{"formula": "β-gallia", "sg": "C2/m, monoclinic", "case": "(Fe_Ga + Si_Ga) complex, net charge +1, spin state S = 5/2, lattice sites: Ga (4 × O, d_avg = 1.84 Å) and Ga (6 × O, d_avg = 2.00 Å), symmetry ~Cs", "xc": "DD-PBE0 on HSE06 geometries", "total iron spin population [electrons]": 4.33, "total gallium spin population [electrons]": 0.03, "total oxygen spin population [electrons]": 0.64, "total silicon spin population [electrons]": 0.00}